DFT results

1. a free-standing (101) film of 5 cation layers cut from tetragonal (P42/nmc) HfO2, indexed on a 3.6 × 3.6 × 5.2 Å cell, with 1 × (3 O replaced by 2 N) on each face per 45 Å² cell: r2SCAN+rVV10 (remark: not checked against measurements; it may have no barrier to the lower form; only metastable) mean cation Bader charge Q<sub>B</sub> in cation layer 1 from the surface, averaged over the upper and lower faces 2.58 e, mean cation Bader charge Q<sub>B</sub> in cation layer 2 from the surface, averaged over the upper and lower faces 2.63 e, mean cation Bader charge Q<sub>B</sub> in cation layer 3 from the surface, averaged over the upper and lower faces 2.68 e
2. a free-standing (-101) film of 8 cation layers cut from monoclinic (P21/c) ZrO2, with 3 HF taken up on each face per 35 Å² cell: r2SCAN+rVV10 (remark: not checked against measurements) mean cation Bader charge Q<sub>B</sub> in cation layer 1 from the surface, averaged over the upper and lower faces 2.74 e, mean cation Bader charge Q<sub>B</sub> in cation layer 2 from the surface, averaged over the upper and lower faces 2.67 e, mean cation Bader charge Q<sub>B</sub> in cation layer 3 from the surface, averaged over the upper and lower faces 2.67 e, mean cation Bader charge Q<sub>B</sub> in cation layer 4 from the surface, averaged over the upper and lower faces 2.67 e
3. free-standing wurtzite (P6_3mc) AlN(10-10) slab with 6 cation layers, 2×1 in-plane cell, uptake of 3 H<sub>2</sub>O per face per 31 Å²: r2SCAN+rVV10 (remark: not checked against measurements) mean cation Bader charge Q<sub>B</sub> in cation layer 1 from the surface, averaged over the upper and lower faces 2.45 e, mean cation Bader charge Q<sub>B</sub> in cation layer 2 from the surface, averaged over the upper and lower faces 2.42 e, mean cation Bader charge Q<sub>B</sub> in cation layer 3 from the surface, averaged over the upper and lower faces 2.42 e
4. antipolar o-Hf<sub>0.5</sub>Zr<sub>0.5</sub>O<sub>2</sub> (100) film (Pbca, freestanding, 3 cation layers thick), pristine surface, alternating planes of hafnium and zirconium, indexed using lattice parameters 10.0, 5.2 and 5.1 Å: r2SCAN+rVV10 (remark: not checked against measurements; it may have no barrier to the lower form; only metastable) average cation Bader charge in cation layer 1 (counted from the surface with the higher vacuum level) 2.55 e, average cation Bader charge in cation layer 2 (counted from the surface with the higher vacuum level) 2.65 e, average cation Bader charge in cation layer 3 (counted from the surface with the higher vacuum level) 2.57 e
5. free-standing (10-11) film of 3 cation layers cut from hexagonal (P-3m1) La2O3, indices defined for lattice constants 3.9, 3.9, 6.1 Å, nothing adsorbed: r2SCAN+rVV10 (remark: not checked against measurements; the film left that phase as it relaxed, and what it became depends on the search) average cation Bader charge in cation layer 1 (counted from the surface with the higher vacuum level) 2.03 e, average cation Bader charge in cation layer 2 (counted from the surface with the higher vacuum level) 2.11 e, average cation Bader charge in cation layer 3 (counted from the surface with the higher vacuum level) 1.99 e
6. unsupported 3-cation-layer slab model of the rutile (P42/mnm) GeO<sub>2</sub> (101) surface, clean surface: r2SCAN+rVV10 (remark: not checked against measurements; it may have no barrier to the lower form; only metastable) mean cation Bader charge Q<sub>B</sub> in cation layer 1 from the surface, averaged over the upper and lower faces 2.44 e, mean cation Bader charge Q<sub>B</sub> in cation layer 2 from the surface, averaged over the upper and lower faces 2.59 e
7. free-standing (100) film of 6 cation layers cut from body-centred tetragonal (P42/mnm) GaN, planes indexed in a 5.5 × 5.5 × 3.2 Å lattice, (2×1) surface mesh, loading of 2 HF/35 Å² on each face: r2SCAN+rVV10 (remark: not checked against measurements) mean cation Bader charge Q<sub>B</sub> in cation layer 1 from the surface, averaged over the upper and lower faces 1.70 e, mean cation Bader charge Q<sub>B</sub> in cation layer 2 from the surface, averaged over the upper and lower faces 1.63 e, mean cation Bader charge Q<sub>B</sub> in cation layer 3 from the surface, averaged over the upper and lower faces 1.63 e
8. free-standing β-Ga<sub>2</sub>O<sub>3</sub> (-201) slab (C2/m phase) with 6 cation layers, planes indexed in a 12.2 Å × 3.0 Å × 5.8 Å cell, no surface passivation, after in-plane cell relaxation, using pre-relaxation areas: r2SCAN+rVV10 (remark: not checked against measurements) mean cation Bader charge Q<sub>B</sub> in cation layer 1 from the surface, averaged over the upper and lower faces 1.93 e, mean cation Bader charge Q<sub>B</sub> in cation layer 2 from the surface, averaged over the upper and lower faces 1.93 e, mean cation Bader charge Q<sub>B</sub> in cation layer 3 from the surface, averaged over the upper and lower faces 1.95 e